Computed values

- AlH3(NMe3) adsorbed on hydroxylated α-Al2O3(0001), with 15.3 bridging OH per nm², associative (non-dissociative) adsorption at 0.73 nm⁻²: ωB97M-V//r2SCAN+rVV10 (remark: not checked against measurements) adsorption energy (negative if bound) -1.18 eV
- MeSH adsorbed on bare Mo(110), coverage 0.89 per nm², intact: RPBE (remark: the same calculation in r2SCAN+rVV10 missed its lab check; at best metastable, as a reacted form is lower in r2SCAN+rVV10) adsorption energy (negative if bound) -0.91 eV
- TiCl4 adsorbed on hydroxylated MgO(111), with 13.1 bridging OH per nm², associative (non-dissociative) adsorption at 1.09 nm⁻²: RPBE-D3//r2SCAN+rVV10 (remark: not checked against measurements; a bond of the surface opens) adsorption energy (negative if bound) -1.98 eV
- SiH3(NMe2) adsorbed on hydroxylated wurtzite ZnO(10-10), with 3.0 terminal OH, 3.0 bridging OH and 3.0 H2O per nm², associative (non-dissociative) adsorption at 0.75 nm⁻²: r2SCAN+rVV10 (remark: not checked against measurements; at best metastable, as a reacted form is lower in r2SCAN+rVV10) adsorption energy (negative if bound) -0.59 eV
- SiCl4 adsorbed on the (0001) face of β-Si3N4 carrying 6.0 × 10¹⁴ cm⁻² NH2 and 6.0 × 10¹⁴ cm⁻² NH, associative (non-dissociative) adsorption at 0.67 nm⁻²: RPA@PBEsol//r2SCAN+rVV10 (remark: not checked against measurements) adsorption energy (negative if bound) -0.14 eV
- SiH4 adsorbed on α-cristobalite SiO2(101) with 2.4 OSiMe3 and 2.4 OH per nm², coverage 0.61 per nm², intact: CCSD(T)-corrected RPA+rSE//r2SCAN+rVV10 (remark: not checked against measurements; one of several forms of this termination) adsorption energy (negative if bound) -0.26 eV
- WCl5 adsorbed on the clean Ru(0001) surface, associative (non-dissociative) adsorption at 0.99 nm⁻²: rev-vdW-DF2 (remark: the same calculation in r2SCAN+rVV10 missed its lab check; at best metastable, as a reacted form is lower in r2SCAN+rVV10) adsorption energy (negative if bound) -4.82 eV
- WCl5 on 4H-SiC(0001) terminated by one OH group per surface Si atom, associative (non-dissociative) adsorption at 1.02 nm⁻²: RPBE-D3//r2SCAN+rVV10 (remark: not checked against measurements; an idealized termination) adsorption energy (negative if bound) -0.45 eV
- CH3NCNCH3 adsorbed on Si-terminated CoSi2(111) precovered with 16.1 Si per nm², 1.12 nm² cell: rev-vdW-DF2 (remark: this method missed its lab check on clean surfaces) adsorption energy (negative if bound) -1.63 eV, change in adsorption energy from the clean surface (positive if weaker) 0.81 eV
- adsorbed SiI3N(CH3)2 on silicon-terminated MoSi2(10-11) (hexagonal polymorph): rev-vdW-DF2 (remark: this method missed its lab check) adsorption energy (negative if bound) -0.86 eV, formation energy (against CH4(g), NH3(g), SiH4(g), HI(g) and H2(g)) -1.52 eV
- Cu(hfac)2 adsorbed on Cu(111), hfac: hexafluoroacetylacetonate: optB88-vdW//rev-vdW-DF2 (remark: the same calculation in rev-vdW-DF2 missed its lab check) adsorption energy (negative if bound) -2.04 eV, formation energy (against Cu(s), H2O(g), CH4(g), HF(g) and H2(g)) 17.90 eV
- HfCl4 on bare silicon(111), (2×2) with adatoms and rest atoms, associative (non-dissociative) adsorption at 0.65 nm⁻²: ωB97M-V//r2SCAN+rVV10 (remark: the same calculation in r2SCAN+rVV10 missed its lab check; partly dissociated, with a bond stretched by over 18%; at best metastable, as a reacted form is lower in r2SCAN+rVV10) adsorption energy (negative if bound) -1.56 eV
- SiH2(NEt2)2 adsorbed on hydroxylated monoclinic ZrO2(-111), with 4.5 bridging OH per nm², associative (non-dissociative) adsorption at 0.75 nm⁻²: RPBE-D3//r2SCAN+rVV10 (remark: not checked against measurements; a bond of the surface opens) adsorption energy (negative if bound) -1.49 eV
- TaF3 on Al-terminated Al3Ta(110): optB88-vdW//rev-vdW-DF2 (remark: the same calculation in rev-vdW-DF2 missed its lab check) adsorption energy (negative if bound) -3.38 eV, formation energy (against Ta(s), HF(g) and H2(g)) -4.35 eV
- MeOH adsorbed on amorphous HfO2 with 6.7 OH per nm², associative (non-dissociative) adsorption at 0.84 nm⁻²: ωB97M-V//r2SCAN+rVV10 (remark: not checked against measurements; one small patch, and a learned potential made the glass) adsorption energy (negative if bound) -1.11 eV
- OH adsorbed on the clean Ta(110) surface, associative (non-dissociative) adsorption at 0.81 nm⁻²: r2SCAN+rVV10 (remark: this method missed its lab check; at best metastable, as a reacted form is lower in r2SCAN+rVV10) adsorption energy (negative if bound) -5.30 eV
- atomic F adsorbed on fluorinated anatase TiO2(001), with 4.7 terminal F per nm², coverage of 0.78 nm⁻²: rev-vdW-DF2//r2SCAN+rVV10 (remark: not checked against measurements; distant slab atoms move, so it may depend on the cell's size; the real surface's reconstruction is left out) adsorption energy (negative if bound) -2.11 eV, adsorption energy (against half a free F2 molecule) -0.93 eV
- Ti(OMe)4 adsorbed on bare Rh(111), associative (non-dissociative) adsorption at 1.01 nm⁻²: rev-vdW-DF2 (remark: the same calculation in r2SCAN+rVV10 missed its lab check; counts from the monomer, though the vapour can be largely dimers) adsorption energy (negative if bound) -1.94 eV
- single Cl atom on AlN(0001) whose outermost Al atoms carry NH2 (75%) and NH3 (25%), coverage of 1.00 nm⁻²: RPBE-D3//r2SCAN+rVV10 (remark: not checked against measurements; the slab has an unscreened polarization field) adsorption energy (negative if bound) -1.37 eV, adsorption energy (against half a free Cl2 molecule) -0.07 eV
- HCl adsorbed on fluorinated bixbyite Y2O3(111) with 3.1 bridging F per nm², associative (non-dissociative) adsorption at 0.52 nm⁻²: RPA+rSE@PBEsol//r2SCAN+rVV10 (remark: not checked against measurements; at best metastable, as a reacted form is lower in r2SCAN+rVV10) adsorption energy (negative if bound) -0.39 eV
- tBuNH2 adsorbed on bare NiAl(110), coverage 1.08 per nm², intact: rev-vdW-DF2 (remark: the same calculation in r2SCAN+rVV10 missed its lab check) adsorption energy (negative if bound) -1.12 eV
- NH3 on H-terminated diamond(100)-(2×1), one H per dimer atom, associative (non-dissociative) adsorption at 0.99 nm⁻²: RPA@PBEsol//r2SCAN+rVV10 (remark: not checked against measurements) adsorption energy (negative if bound) -0.09 eV
- CH3CHNC(CH3)NC(CH2)CH3 adsorbed on Ni-terminated δ-Ni2Si(100) (axes b < a < c): r2SCAN+rVV10//rev-vdW-DF2 (remark: the same calculation in rev-vdW-DF2 missed its lab check) adsorption energy (negative if bound) -3.53 eV, formation energy (against CH4(g), NH3(g) and H2(g)) 6.39 eV
- CoCp(CO)2 adsorbed on bare W(110), associative (non-dissociative) adsorption at 0.88 nm⁻²: rev-vdW-DF2 (remark: the same calculation in r2SCAN+rVV10 missed its lab check; at best metastable, as a reacted form is lower in r2SCAN+rVV10) adsorption energy (negative if bound) -4.15 eV
- SiH4 adsorbed on TiN(111) with O occupying all sites of the next N layer, associative (non-dissociative) adsorption at 1.08 nm⁻²: r2SCAN+rVV10 (remark: not checked against measurements; an idealized termination) adsorption energy (negative if bound) -0.21 eV
- Sn(NMe2)4 adsorbed on bare β-Ga2O3(010), associative (non-dissociative) adsorption at 0.73 nm⁻²: r2SCAN+rVV10 (remark: not checked against measurements; partly dissociated, with a bond stretched by over 18%; the surface is metastable, as it has a lower form) adsorption energy (negative if bound) -4.91 eV